Formula; Symmetry; System; Theory; Remark; Result
RuIn₃(001) surface; P4₂/mnm, #136; 3.6 Å slab; r2SCAN meta-GGA; -; "mean NN distance 2.695 Å; slab thickness between the outermost nuclei 3.784 Å; minimum nearest-neighbour distance 2.347 Å"
SrBiSbO₆(112̄0) surface; P312, #149; 8.2 Å slab; DFT (PBEsol); -; "mean NN distance 2.031 Å; slab thickness between the outermost nuclei 7.527 Å; minimum nearest-neighbour distance 1.857 Å"
ordered InP₀.₂As₀.₈(100) surface; I4̄m2, #119; 6.5 Å slab; DFT (PBE); -; "mean NN distance 2.641 Å; slab thickness between the outermost nuclei 4.886 Å; minimum nearest-neighbour distance 2.574 Å"
Rb₂S₃ (rubidium trisulfide); Cmc2₁, #36; (100) slab, 7.4 Å slab; DFT (PBEsol); -; "mean NN distance 2.539 Å; slab thickness between the outermost nuclei 6.751 Å; minimum nearest-neighbour distance 2.065 Å"
O2-LCO(112̄0) surface; P6₃mc, #186; 5.6 Å slab; DFT (PBEsol); -; "mean NN distance 1.846 Å; slab thickness between the outermost nuclei 4.100 Å; minimum nearest-neighbour distance 1.814 Å"
SrGe2; -; (11-20) film, about 8 Å thick, with Na for the outermost Sr; DFT (PBE); -; "mean NN distance 2.826 Å; thickness between the outermost atoms 6.780 Å; substituent–host NN distance in the slab 3.501 Å"
RhPbBi(010) surface; Ima2, #46; 13.4 Å slab; DFT (PBEsol); -; "mean NN distance 2.770 Å; slab thickness between the outermost nuclei 12.47 Å; minimum nearest-neighbour distance 2.676 Å"
zincblende copper(I) chloride(110) surface; -; 9.4 Å slab; DFT (PBEsol); -; "mean NN distance 2.245 Å; slab thickness between the outermost nuclei 7.910 Å; minimum nearest-neighbour distance 2.215 Å"
BiSb₃Se₄Te₂; Pm, #6; freestanding sheet, 1L nanosheet; PBE+D3(BJ); -; "mean NN distance 2.848 Å; thickness between the outermost atoms 7.246 Å; lattice constant a 4.108 Å; b-axis lattice constant 7.129 Å"
ordered PtSe₁.₅Te₀.₅; P3m1, #156; freestanding sheet, thickness of 2 layers; PBE+D3(BJ); -; "mean NN distance 2.566 Å; thickness between the outermost atoms 17.42 Å; average spacing between adjacent layers 9.793 Å"
W₃GeSi₅(010) surface; Fmm2, #42; 6.8 Å slab; DFT (PBEsol); -; "mean NN distance 2.524 Å; slab thickness between the outermost nuclei 4.758 Å; minimum nearest-neighbour distance 2.497 Å"
Fe2Co2Ni; C2/m; (001) surface, 5.5 Å film; DFT (PBE); -; "mean NN distance 2.447 Å; slab thickness between the outermost nuclei 4.177 Å; minimum nearest-neighbour distance 2.445 Å"
Al₄PAs₂Sb(112̄0) surface; R3m, #160; 10.2 Å slab; DFT (PBEsol); -; "mean NN distance 2.436 Å; slab thickness between the outermost nuclei 9.296 Å; minimum nearest-neighbour distance 2.316 Å"
ordered Ga₀.₂Al₀.₈P(112̄0) surface; R3m, #160; 7.7 Å slab; DFT (PBEsol); -; "mean NN distance 2.334 Å; slab thickness between the outermost nuclei 6.228 Å; minimum nearest-neighbour distance 2.319 Å"
gray arsenic; -; freestanding sheet, thickness of 3 layers; PBE+D3(BJ); -; "mean NN distance 2.518 Å; thickness between the outermost atoms 8.304 Å; average spacing between adjacent layers 3.486 Å"
Mg2ZnS3; P-3m1; (11-20) surface, 5.4 Å film; DFT (PBEsol); -; "mean NN distance 2.466 Å; slab thickness between the outermost nuclei 3.754 Å; minimum nearest-neighbour distance 2.423 Å"
GaP; -; (110) film, about 10 Å thick, with Sb for the outermost P; DFT (PBEsol); -; "mean NN distance 2.371 Å; thickness between the outermost atoms 8.887 Å; substituent–host NN distance in the slab 2.541 Å"
CrIrCoPb(110) surface; F4̄3m, #216; 4.5 Å slab; DFT (PBE); doubtful; "mean NN distance 2.386 Å; slab thickness between the outermost nuclei 3.700 Å; minimum nearest-neighbour distance 2.171 Å"
GeSiO4; C2221; (110) surface, 10.2 Å film; DFT (PBE); -; "mean NN distance 1.668 Å; slab thickness between the outermost nuclei 6.892 Å; minimum nearest-neighbour distance 1.631 Å"
chalcopyrite cadmium germanium arsenide(110) surface; -; 4.2 Å slab; DFT (PBEsol); -; "mean NN distance 2.420 Å; slab thickness between the outermost nuclei 3.218 Å; minimum nearest-neighbour distance 2.360 Å"
ordered CoGe₀.₅Si₀.₅(001) surface; P2₁, #4; 13.5 Å slab; r2SCAN meta-GGA; -; "mean NN distance 2.290 Å; slab thickness between the outermost nuclei 12.77 Å; minimum nearest-neighbour distance 2.204 Å"
Tl₂O (thallium(I) oxide); R3̄m, #166; freestanding sheet, thickness of 2 layers; PBE+D3(BJ); -; "mean NN distance 2.555 Å; thickness between the outermost atoms 9.454 Å; average spacing between adjacent layers 6.395 Å"
ordered Mg₀.₅Zn₀.₅Se(112̄0) surface; R3m, #160; 12.2 Å slab; DFT (PBEsol); -; "mean NN distance 2.445 Å; slab thickness between the outermost nuclei 10.80 Å; minimum nearest-neighbour distance 2.370 Å"
CoPd(101̄0) surface; P3̄m1, #164; 4.5 Å slab; DFT-LDA; -; "mean NN distance 2.415 Å; slab thickness between the outermost nuclei 2.954 Å; minimum nearest-neighbour distance 2.330 Å"